DFT results

We ran r2SCAN on K4Mg2PbSn in Amm2 and found that its hole mass (along b) is 0.55 m_e, its hole mass (along a) is 0.94 m_e and its hole mass (along c) is 3.5 m_e.

We ran r2SCAN on CaSi2B2O8 in P-1 and found that its hole mass (at 5° from [110]) is 1.3 m_e and its hole mass (at 5° from [1−10]) is 3.1 m_e.

When K3FeSe3 in P21/c is calculated with r²SCAN+rVV10, the hole mass (along b) is 6.4 m_e, the hole mass (at 15° from a) is 14 m_e and the hole mass (at 15° from the normal to the ab plane) is 17 m_e.

We ran r2SCAN on Sr2(CN2)F2 in P-3m1 and found that its hole mass (in the ab plane) is 12 m_e.

We ran r2SCAN on Mn2HfSe4 in P4122 and found that its hole mass (in the ab plane) is 0.66 m_e and its hole mass (along c) is 3.1 m_e.

When Na2BiIO6 in P21/c is calculated with r2SCAN, the hole mass (along b) is 1.1 m_e, the hole mass (at 6° from a) is 1.6 m_e and the hole mass (at 6° from the normal to the ab plane) is 3.1 m_e.

We ran r2SCAN on K2F13 in P-1 and found that its hole mass (along a) is 4.7 m_e.

We ran r2SCAN on Ba3Sr(C2O4)4 in P1 and found that its hole mass (at 8° from a) is 4.2 m_e, its hole mass (at 10° from c) is 10 m_e and its hole mass (at 5° from the normal to the ac plane) is 22 m_e.